Simulation summary

crystal	method	energy difference ΔE with respect to the starting configuration [eV]
Si: silicon with 1 B added and 3 Si removed, structure 35802d	PBEsol	-2.22